First-principles data

RbTlI3Br (I4mm); r2SCAN; mass per unit volume: 4.55 g/cc; energy relative to competing phases: 16 meV per atom; cohesive energy of the solid: 2.24 eV/atom
hexagonal SnInBa (P6_3mc); HSE06; mass per unit volume: 5.81 g/cc